When double perovskite Sr2NdSbO6 is calculated with r²SCAN, the hole effective mass along b is 4.3 mₑ, the hole effective mass at 26° from the normal to the bc plane is 5.0 mₑ and the hole effective mass at 7° from [10−1] is 5.7 mₑ.
We ran r²SCAN on SrCaCl2F2 (P4/nmm) and found that its effective mass of holes in the a–b plane is 2.6 mₑ.